First-principles data

Ac₂H₄S₂Sr(100) (I4/mmm), 4.2 Å thick film; HSEsol; calculated energy band gap: 3.03 eV